Calculated properties

## Cd3SbBrCl2 (Pm, No. 6)
TASK results
directional harmonic mean hole mass ⟨1/mh*⟩⁻¹: 0.320 m0

## Al3GaN4 (C2/m, No. 12), -3% (001) biaxial strain
MS2 results
mean atomic volume: 8.1 Å³/atom

## AgLiIn2Se4 (I-4)
HSE06 results
lattice parameter along the a axis: 6.091 Å
unit-cell edge length c: 11.78 Å
mass per unit volume: 5.017 g/cm^3
⟨dNN⟩: 2.589 Å
mean In–neighbor distance (4 nearest neighbors): 2.599 Å

## Fe2La2Si2C (C2/m, No. 12)
r2SCAN results
mean atomic volume: 17.8 Å³/atom